We ran DFT-PBEsol on MgGeAsP (I212121) and found that its ΔEf is -0.26 eV per atom.

When trigonal SrBeSbH (No. 156) is calculated with DFT (LDA), the total (electronic + ionic) dielectric constant is 13.7.

We ran DFT-r2SCAN on rhombohedral LiScSn2O6 (No. 146) and found that its calculated density is 5.581 g/cm3, its mean nearest-neighbour distance is 2.041 angstrom, its a is 5.302 angstrom, its lattice parameter c is 14.13 angstrom and its ⟨d⟩ from the Sc site to its 6 NNs is 2.120 angstrom.

We ran DFT-PBEsol on hexagonal YLuAl6 (No. 187) and found that its ΔEf is -0.43 eV per atom.

We ran PET-OMAD-S (machine-learned potential) on rhombohedral InAl4P5 (No. 160) and found that its K0 is 79 GPa.

We ran DFT-r2SCAN on monoclinic Y3ScAl4Ge4 (No. 8) and found that its volume per atom is 19.7 Å³ per atom.

When tetragonal ScCuOSe (No. 129) is calculated with LAK (remark: doubtful: it includes the strain energy of another functional's geometry), the ΔEf is -1.99 eV per atom.

When orthorhombic In4Ga2P3Sb3 (No. 25) is calculated with DFT-PBEsol (remark: without LO-TO splitting), the top zone-centre optical mode is 307 cm^-1.